Computed values

Within r²SCAN, Sn substituting for Al in GaAlNP [P-4m2] (1 in 8) is found to have a lattice constant a of 3.534 angstrom, a c-axis length of 9.888 angstrom, a mean dopant–neighbour distance over the 2 closest atoms of 2.190 angstrom and a ΔV/V (per-atom volumes) of 2.040 %.